Simulation summary

Q: What does optB88-vdW//rev-vdW-DF2 give for *SiCl3OCH3 → *SiCl2OCH3 + *Cl on NbSi2(10-12) (Si-terminated) (remark: not checked against measurements)?
A: The reaction energy (each species adsorbed separately) is -1.28 eV.

Task: estimate the r2SCAN+rVV10 result for the reaction Si-O + HBr → Si-Br + H-O of one molecule with one Si-O bond in porous organosilicate glass (SiCOH) with two methyl groups to three Si (modelled as Si27C18O45H54) (at one 1.63 Å bond picked for a low product, with the attacked Si bonded to 3 O and 1 C, and the leaving O to 2 Si at an angle of 151° to the bond) (remark: this method missed its lab check on reaction energies; the glass is a bond-switching model).
Answer: reaction energy (from the free gas and the empty glass, negative if favourable) -0.18 eV

Q: What does rev-vdW-DF2 give for the reaction SiHOC(CF3)(CHC(CF3)(O))* → hfac* + SiH* on Rh(211) (hfac: hexafluoroacetylacetonate) (remark: not checked against measurements)?
A: The reaction energy (each species adsorbed separately) is -0.48 eV.

Task: estimate the optB88-vdW//rev-vdW-DF2 result for the reaction Al(Me-amd)(CH3)* → Al(CH3)* + Me-amd* on Ru(10-11) (Me-amd: N,N'-dimethylacetamidinate) (remark: this method puts whole depositions too far uphill).
Answer: reaction energy (each species adsorbed separately) -0.27 eV

Task: estimate the optB88-vdW//rev-vdW-DF2 result for the reaction Al(CH3CH(CH2)CH3)(acac)* → Al(CH3CH(CH2)CH3)* + acac* on Al/Ni-terminated NiAl(110) (acac: acetylacetonate) (remark: this method puts whole depositions too far uphill).
Answer: reaction energy (each species adsorbed separately) 0.96 eV

Task: estimate the r2SCAN+rVV10 result for the reaction SiMe3(NHSiMe3) → hmds* + H* (by N-H scission, with the H going to the surface's N; SiMe3(NHSiMe3) = hexamethyldisilazane) on bare TiN(100) surface (1.16 nm² cell) (remark: not checked against measurements).
Answer: reaction energy (from the separated reactants to the adsorbed products) -0.45 eV

Q: What does rev-vdW-DF2 give for CHNH2* → NH2* + CH* on Si-terminated NiSi2(111) (remark: not checked against measurements)?
A: The reaction energy (each species adsorbed separately) is -0.37 eV.

Q: What does r2SCAN on r2SCAN+rVV10 geometries give for the reaction Si-O + H2 → Si-H + H-O of one molecule with one Si-O bond in SiO2 (amorphous) (at one 1.63 Å bond picked as typical, with the attacked Si bonded to 4 O, and the leaving O to 2 Si at an angle of 142° to the bond) (remark: the same calculation in r2SCAN+rVV10 missed its lab check on reaction energies; a learned potential made the glass)?
A: The reaction energy (from the free gas and the empty glass, negative if favourable) is 1.49 eV.